Calculated properties

## Zr$_{3}$InN$_{2}$ [P6$_{3}$/mmc], carbon-on-nitrogen substitution (C$_\text{N}$), substituted fraction x = 1/12
r2SCAN meta-GGA results
electronic density of states near the Fermi level (within about 0.4 eV): 0.459 states/eV per atom

## Ti$_{4}$GaGeN$_{2}$ [P$\bar{6}$m2]
PET-OMAD-S (machine-learned potential) results
remark: without LO-TO splitting
highest Γ-point phonon frequency: 605 cm-1

## SrCoRuGe$_{2}$ [I$\bar{4}$m2], platinum-on-cobalt substitution (Pt$_\text{Co}$), substituted fraction x = 1/5
HSE06 hybrid DFT results
substitutional energy: -2.12 eV

## In3Ga3N4As2 [P3m1], neutral As-on-Ga antisite (site 2 of 3), 36-atom cell
HSE12s results
electronic density of states near the Fermi level (within about 0.4 eV): 0.096 states/eV per atom